DFT results

[GGA-PBEsol] Hf0.5Zr0.5O2 (polar orthorhombic, No. 29) doped with Ga and Ta on 6.25% and 6.25% of the cation sites respectively, stress-free, one quasi-random Hf14Zr14Ga2Ta2O64 cell, single domain, axis 1 the long one and 3 along the polarization as counted from fluorite (remark: not checked against measurements): elastic constant C44 = 79 GPa, elastic constant C55 = 78 GPa, elastic constant C66 = 113 GPa